First-principles data

gas-phase dissociation 1-C4H8⁺ → CH3CHCHCH2⁺ + H, parent molecule: 1-butene
functional: ωB97M-V//ωB97X-D3(BJ)
remark: not checked against measurements
dissociation energy at 0 K: 1.57 eV

antiferrodistortive SrTiO$_3$, substitutional aluminum on the titanium site, charge 0, spin 1/2, about C1 symmetry, nucleus: O with 1 Al at 1.92 Å, 1 Ti at 2.16 Å and 3 Sr at 2.75 to 2.81 Å, with the most spin
functional: DD-PBE0 on HSE06 geometries
remark: this charge is never the stable one; some of the distortion may be the host's own
isotropic ¹⁷O hyperfine constant A$_{iso}$: -32.3 MHz
electron–nuclear dipolar coupling constant T for ¹⁷O (A∥ = A$_{iso}$ + 2T): -97.3 MHz
¹⁷O C$_Q$: -11.3 MHz
N↑ − N↓ in the atom's Voronoi cell: 0.641 electrons

gaseous IrH2F2, name: difluorodihydridoiridium
functional: binary-encounter-Bethe (BEB) theory on Hartree-Fock orbitals with an ωB97M-V threshold
remark: not checked against measurements; Hartree-Fock's electronic state may differ from DFT's
total electron-impact ionization cross section at 12 eV: 0.0582 Å²
total electron-impact ionization cross section at 15 eV: 0.285 Å²
total electron-impact ionization cross section at 20 eV: 1.53 Å²
total electron-impact ionization cross section at 30 eV: 4.02 Å²
total electron-impact ionization cross section at 50 eV: 6.37 Å²
total electron-impact ionization cross section at 70 eV: 7.22 Å²

the aqueous cleavage of the Si-N bond of SiF3-N(SiH3)2 (a cluster model of silicon nitride) by water (helped by NH4⁺), 3 further explicit waters, etchant at 1 mol/L, associative path
functional: LC-ωPBE-D3(BJ)/SMD//B3LYP-D4
remark: this method missed its lab check
Gibbs energy change ΔG for forming the prereaction complex from the separated reactants at 25 °C: 32.2 kJ/mol
G$_{rel}$ of the 1st TS (forming Si–O bond, 25 °C, zero at separated reactants): 41.3 kJ/mol
free energy of intermediate 1 (adduct) at 25 °C with respect to the separated reactants: 12.8 kJ/mol
relative free energy at 25 °C of the adduct formed as the second intermediate, with the sum of the isolated reactants set to zero: 12.5 kJ/mol
Gibbs free energy change at 25 °C from the isolated reactants to the third transition state (transfer of hydrogen): 35.4 kJ/mol
ΔG(separated reactants → adduct IM3) at 25 °C: 13.4 kJ/mol

amorphous In-Zn oxide (In:Zn = 1:5), O atom (bonded to 4 Zn; to 5 Zn without the defect; 3.43 Å from the defect) at interstitial H (charge +1; as a hydroxyl; nearest metals Zn at 2.4 Å, Zn at 2.4 Å, Zn at 2.6 Å, Zn at 2.7 Å and Zn at 2.7 Å)
functional: r2SCAN
remark: such values missed their lab check; a learned potential made the glass
C_Q(¹⁷O): 1.81 MHz
asymmetry parameter of the nuclear quadrupole interaction: 0.65

H-passivated 4H-SiC(0001) with one H per top-layer Si atom, band of the bend of SiH bonded to three C (8 modes per cell) at the reacting site after the step Si-H* + HfCl4 → Si-HfCl3* + HCl, simulation cell of 1.0 nm²
functional: r2SCAN+rVV10
remark: the product may have lower forms; less sure, as it couples to atoms that were held
intensity-weighted average harmonic wavenumber: 787 1/cm
harmonic wavenumber after deuteration (H → D): 592 1/cm

amorphous multicomponent oxide with In, Ga and Zn cations in a mole ratio of 5:1:6, O atom (bonded to 1 In and 3 Zn; 3.05 Å from the defect) at interstitial H (charge +1; as a hydroxyl; nearest metals Zn at 2.5 Å, Zn at 2.6 Å, In at 2.7 Å, In at 3.0 Å and Zn at 3.3 Å)
functional: r2SCAN
remark: such values missed their lab check; a learned potential made the glass; the sign means little, as η is near 1
C_Q(¹⁷O): 1.21 MHz
asymmetry parameter of the nuclear quadrupole interaction: 0.96

isolated Al adatom on Ti(0001)
functional: RPBE
remark: the same calculation in r2SCAN+rVV10 missed its lab check on metal adatoms
adatom binding energy relative to the free atom (negative = bound): -3.258 eV

Rh(Me-amd)(CO)2 adsorbed on Al/Rh-terminated RhAl(110), Me-amd: N,N'-dimethylacetamidinate
functional: optB88-vdW//rev-vdW-DF2
remark: the same calculation in rev-vdW-DF2 missed its lab check on binding energies
ΔG of adsorption at 200 °C and a pressure of 10 Pa, harmonic adsorbate model: -1.45 eV
ΔG of adsorption at 300 °C and a pressure of 10 Pa, harmonic adsorbate model: -1.13 eV
ΔG of adsorption at 400 °C and a pressure of 10 Pa, harmonic adsorbate model: -0.80 eV

TiN(001)/a-ZrO$_2$/TiN(001) stack, O atom (bonded to 2 Zr at 1.94 to 2.02 Å with an angle of 110°; 3.8 Å into the amorphous ZrO2 from the electrode's outer plane) in a stack
functional: r2SCAN
remark: one small model of the interface; the stack has a lower, rebuilt form
O Bader charge (ground state): -1.23 e
on-site electron population difference, core-hole state minus ground state, in bands within ~1 eV of E$_F$: 0.00

Ni$_2$Al$_3$ (P$\bar{3}$m1), off-center substitutional C at the Ni site
functional: LAK + defect scattering theory
remark: not checked against measurements
isotropic average of the dilute-limit defect resistivity per at.%: 54.5 μΩ cm per at.%

reaction [SnCl$_3$(OH)$_2$(H$_2$O)]⁻ (octahedral, singlet) → [SnCl$_3$(OH)$_2$]⁻ (trigonal bipyramidal, singlet) in water, equation balanced using liquid H2O
functional: LC-ωPBE-D3(BJ)/SMD//B3LYP-D4 with no outer waters
remark: not checked against measurements
ΔG° at 25 °C: -0.6 kJ/mol

Cu_In-H complex near the amorphous Al$_2$O$_3$/bixbyite In$_2$O$_3$(001) interface, at a depth of 3.7 Å from interface 1 in bixbyite In$_2$O$_3$
functional: HISS
remark: one site in one model; not checked against measurements
binding energy E$_b$ referenced to an isolated H atom, positive for a bound state, with the defect charge unchanged at 0: 5.19 eV
binding energy E$_b$ referenced to an isolated H atom, positive for a bound state, with the defect charge unchanged at -1: 2.72 eV
BE w.r.t. free H atom (E$_F$ at bixbyite In$_2$O$_3$ VB edge, positive = bound): 6.37 eV
binding energy with respect to free atomic hydrogen for a mid-gap Fermi level in bixbyite-type In$_2$O$_3$ (positive means favourable): 4.90 eV
E$_b$ vs. free H atom (E$_F$ = E$_c$ of bixbyite In$_2$O$_3$, > 0 if bound): 3.12 eV

α-quartz SiO$_2$ (P3$_2$21), oxygen vacancy, total magnetization (μB): 1 for q = +1, 0 for q = 0, metastable minimum for q = +1
functional: HSE06
remark: one charge is never the lowest (negative U); such values missed their lab check
emission bandwidth at 0 K for electron capture by a center of charge +1: 0.83 eV

amorphous multicomponent oxide with In, Ga and Zn cations in a mole ratio of 2:1:1, In atom (neighbours O at 2.05, 2.12, 2.19 and 2.24 Å; H at 1.89 and 1.94 Å; nearest metal Zn at 2.96 Å; 1.83 Å from the defect) at an O vacancy holding two H (charge +1; as two H on metals; the missing O was bonded to 1 In, 1 Ga and 2 Zn; nearest metals In at 1.8 Å, Zn at 2.2 Å, Zn at 2.2 Å, Ga at 2.3 Å and Zn at 3.5 Å)
functional: HSE06 on r2SCAN geometries
remark: a learned potential made the glass; the structure isn't a minimum in HSE06; this form is never the stable one in HSE06
s-orbital spin population in the atom's PAW sphere: -0.019 electrons
p spin population ρ$_p$ inside the atom's PAW sphere: -0.009 electrons
d-orbital spin population in the atom's PAW sphere: 0.026 electrons

the reaction Rh(C2H4)2(Cp)* → Rh(C2H4)2* + (Cp)* on Rh(111) precovered with 12.7 H per nm², 1.57 nm² cell
functional: harmonic transition-state theory on rev-vdW-DF2
remark: this method missed its lab check on clean surfaces' barriers; DFT didn't follow the whole path; the saddle is mainly another motion than the bond's breaking; may be too fast, as any rise to the separated fragments isn't counted
log₁₀ of the forward rate constant k$_f$ (s⁻¹) at 200 °C: 8.1
log₁₀ of the forward rate constant k$_f$ (s⁻¹) at 300 °C: 8.9
log₁₀ of the forward rate constant k$_f$ (s⁻¹) at 400 °C: 9.4

Mo(NMe2)4 adsorbed on bare monoclinic WO3(001), non-dissociative adsorption, θ = 0.92 nm⁻²
functional: r2SCAN+rVV10
remark: the gap nearly closes, so it's sensitive to the cell and method
net atoms-in-molecules (Bader) charge on the adsorbate: 0.93 e
vacuum level shift ΔE$_{vac}$ due to adsorption: -2.55 eV
magnitude of the net Hirshfeld spin moment on the adsorbate: 0.94 Bohr magnetons

bond scission of adsorbed MoO(OH)Br$_2$ that gives MoOBr$_2$* and OH* on the Si-terminated (110) surface of Mo$_3$Si
functional: rev-vdW-DF2
remark: this method puts whole depositions too far uphill
reaction energy at infinite separation of the adsorbed species: -0.03 eV

HBr on dimer-reconstructed diamond(100) (2×1) with a single H on each dimer atom, non-dissociative adsorption, θ = 0.99 nm⁻²
functional: ωB97M-V//r2SCAN+rVV10
remark: not checked against measurements
adsorption energy (negative if bound): -0.18 eV

(2×1)-reconstructed Si(100) surface with each dimer atom capped by a single H, band of the bend of SiH bonded to three Si (4 modes per cell) at the reacting site after the step Si-H* + Hf(NEtMe)4 → Si-Hf(NEtMe)3* + HNEtMe, simulation cell of 1.2 nm²
functional: r2SCAN+rVV10
remark: the product may have lower forms
min. harmonic freq. in the band: 612 1/cm
highest harmonic frequency in the band: 632 1/cm

amorphous SiCN:H with a hydrogen content of 39 at.% (simulation cell Si$_{36}$N$_{22}$C$_{28}$H$_{54}$), reaction Si-H + HBr → Si-Br + H2 of one molecule with one Si-H bond, scissile bond 1.49 Å, one site picked for low product energy, Si reaction center bound to 1 H and 3 N, departing H bound to 1 Si
functional: r2SCAN+rVV10
remark: the glass is a bond-switching model; other bonds change too
ZPE of the transition state minus that of the free gas and the empty glass: 0.01 eV

Si$_3$Ge (P-4m2) doped with tin to 7.5×10²⁰ cm⁻³ (6.25% of the germanium sites), ordered alloy, neutral dopants in a periodic supercell, undoped r2SCAN lattice parameters, without SOC
functional: LAK on r2SCAN geometries
remark: the same calculation in HSE06 missed its lab check
computed energy gap change due to doping, between the band edges of host character: -0.032 eV

clean (110) facet of Mo, reaction [C2H5O]* + HfCl4 → Cl* + [C2H5O]HfCl3 at a full inhibitor layer of ethanol (bound by EtOH → C2H5O* + ½ H2; 5.9 per nm²), less one molecule per cell,, surface cell area 1.54 nm², p = 10 Pa
functional: transition-state theory on rev-vdW-DF2//r2SCAN+rVV10
remark: not checked against measurements; the reference layer relaxed to a lower form; with estimated vibrations
E$_a$,des of the gaseous product at 250 °C (Arrhenius): 0.91 eV
log10 of the rate coefficient for desorption of the gaseous product in s⁻¹ at 250 °C: 10.2

amorphous multicomponent oxide with In, Ga and Zn cations in a mole ratio of 1:3:2, O atom (bonded to 1 Ga and 2 Zn; 2.73 Å from the defect) at interstitial H (charge -1; as a hydroxyl; nearest metals Zn at 2.3 Å, Ga at 2.4 Å, Ga at 2.4 Å, In at 2.8 Å and In at 3.2 Å)
functional: LAK on r2SCAN geometries
remark: such values missed their lab check; a learned potential made the glass; metals trap two of the electrons, and in HSE06 such forms are almost never as stable as charge +1; includes a lasting rearrangement of the glass
C_Q(¹⁷O): 4.07 MHz